DFT results

CHNH$_2$/Ru(0001) adsorption system; RPBE//rev-vdW-DF2 (remark: the same calculation in rev-vdW-DF2 missed its lab check); energy of formation from CH$_4$(g), NH$_3$(g) and H$_2$(g): 1.38 eV
CH3CH2CH2CH3 adsorbed on Pt(111); rev-vdW-DF2; C–C bond distance in the adsorbate: 1.52 angstrom
β-Ga$_2$O$_3$, C dopant on an O site adjacent to a C dopant on an O site, charge -1, spin 1/2, on the O site with 3 Ga at a mean 1.87 Å and the O site with 3 Ga at a mean 1.87 Å, about C2h symmetry, nucleus: Ga with 5 O at 1.96 to 2.25 Å and 1 C at 1.99 Å, 1.99 Å from the atom with the most spin, mean of 2 alike; PBEsol on HSE06 geometries (remark: the isotropic part lacks core polarization); Fermi contact term for ⁶⁹Ga: -79.5 MHz; dipolar hyperfine coupling T(⁶⁹Ga) (A∥ = A$_{iso}$ + 2T): 1.40 MHz
bare TiN(100), ordered monolayer of the thiol C11H24S (R-SH → RS* + ½ H2, R = undecyl), 4.48 molecules per nm², 2 per cell; optB88-vdW on rev-vdW-DF2 geometries (remark: not checked against measurements; noisy by about 0.05 eV); substrate work function before coating: 3.18 eV
pair of neutral K and Ru atoms in vacuum, lowest electronic state found; scalar-relativistic r²SCAN; E(HOMO) at a distance of 2 Å: -3.08 eV; E(HOMO) at a distance of 2.2 Å: -2.60 eV; E(HOMO) at a distance of 2.4 Å: -3.36 eV; E(HOMO) at a distance of 2.6 Å: -3.31 eV
fluorite-type CoSi$_2$, Pt dopant on a Co site; r2SCAN (remark: not checked against measurements); defect relaxation volume: 9.1 Å^3; slope of the defect formation energy versus biaxial strain in the (001) plane (tensile positive): -89 meV/%; formation energy change per unit tensile strain under [100] uniaxial stress: -28 meV/%
unpassivated silicon (100) in the p(2×2) tilted-dimer structure, O atom (in ClMoO2; bonded to Mo) of the adsorbed product of the step MoO2Cl2 → MoO2Cl* + Cl*, coverage 0.85 per nm²; r²SCAN ΔSCF on r²SCAN+rVV10 geometries (remark: not checked against measurements; the product may have lower forms; less sure, as electrons probably drifted into a level that the hole pulls down); O 1s core-electron binding energy shift (ΔCEBE) relative to O bound to Mo in an isolated MoO$_2$Cl$_2$ molecule: -2.62 eV; screening contribution to the O 1s binding energy shift with respect to O bound to Mo in gaseous MoO$_2$Cl$_2$: -2.37 eV
free-standing HfO$_2$ slab (parent phase: polar orthorhombic Pca21, orientation: (101), cation layers: 8), polar axis c, with 1 × (O replaced by N on the positive face and H⁺ added on the negative face) per 36 Å² cell; r²SCAN+rVV10 (remark: not checked against measurements); surface energy σ (mean of both faces, relative to the crystal and free NH3 and H2O at 0 K): 2.36 J/m²; formation energy relative to bulk monoclinic P21/c and gas-phase NH$_3$ and H$_2$O at 0 K: 713.7 meV per cation; energy of the uncleaved crystal above the bulk monoclinic phase (space group P21/c): 44.8 meV per cation; formation energy per surface charge pair from the bare film and NH$_3$, with H$_2$O as byproduct (negative values are favorable): -0.063 eV
bond-breaking step that turns adsorbed Hf(NH$_2$)Cl$_3$ into adsorbed Hf(NH)Cl$_3$ plus hydrogen adatom on Hf/N-terminated HfN(100); RPBE//rev-vdW-DF2 (remark: this method puts whole depositions too far uphill; the program warned about an electronic state); Δ$_r$E for separately adsorbed species: -0.37 eV
Pt(111)/w-Al$_{0.67}$Sc$_{0.33}$N(0001)/Pt(111) capacitor in short circuit, 8 cation planes thick, ordered alloy with zigzag chains of the rarer cation, fcc Pt strained to fit the film, abrupt single-domain model, with 1/3 N removed and 1/3 O added for each outermost cation at its top interface; RPBE on r²SCAN+rVV10 geometries (remark: not checked against measurements); difference in average electron barrier height of the two interfaces (polarization up minus down): -0.45 eV; energy difference between polarization states (up minus down): 0.10 J/m²
thermal ALD of CuAl2 on Al-terminated θ-CuAl2(001) from Cu(P(CH3)3)Cp, then Al(N(CH3)2)3, then H2, doses: 10 Pa for 2 s then 100 Pa for 10 s then 100 Pa for 10 s, with 5 s purges; a mean-field microkinetic model on optB88-vdW//rev-vdW-DF2 (worse than guessing on published processes) (remark: this model missed its lab check; the precursor already loosens a ligand as it lands; the model has no sink for the precursor's carbon, so any that stays limits growth; saturation is unsure, as dense layers rebuild the surface; self-limited growth, off the film's composition, with solid C favoured; the amount may depend on the film's assumed reach); net growth per cycle (GPC) of Al at 200 °C: 2.6 atoms/nm²; net growth per cycle (GPC) of Cu at 200 °C: 4.9 atoms/nm²
the gas-phase dissociative electron attachment e⁻ + CuCp(OH2) → Cu(OH2)⁻ (as loosely held pieces) + Cp; PBE0-D3(BJ)//ωB97X-D3(BJ) (remark: not checked against measurements); thermodynamic energy threshold E$_{thr}$ at 0 K: 1.46 eV
the gas-phase dissociative ionization e⁻ + W(tBu)F5 → WF5⁺ + tBu + 2 e⁻; r²SCAN-D4//ωB97X-D3(BJ) (remark: not checked against measurements); thermodynamic energy threshold E$_{thr}$ at 0 K: 10.54 eV
AlN (space group P6$_3$mc), Ga_Al at a c-type screw threading dislocation, Burgers vector [0001], line along [0001], lowest core structure found, one defect per 10.0 Å of line; r2SCAN (remark: not checked against measurements); charge transition level ε(0/-2) at the dislocation core, relative to the bulk VBM: 3.10 eV
gas-phase bond fission of BCl$_2$(AsH$_3$) yielding BCl(AsH$_3$) + Cl; r²SCAN-D4//ωB97X-D3(BJ) (remark: not checked against measurements; a ligand is only loosely held, with no true bond); dissociation energy at 0 K: 4.28 eV
a-InGaZnO (In:Ga:Zn = 1:3:6), Zn atom (bonded to 5 O; 3.69 Å from the defect) at an O vacancy holding two H (charge 0; as two H on metals; the missing O was bonded to 1 Ga and 3 Zn; nearest metals Ga at 1.9 Å, Zn at 2.0 Å, Zn at 2.0 Å, Zn at 2.3 Å and Ga at 3.4 Å); HSE06 on r²SCAN geometries (remark: such values missed their lab check; a learned potential made the glass); ⁶⁷Zn quadrupole coupling C_Q (eQV_zz/h): 15.0 MHz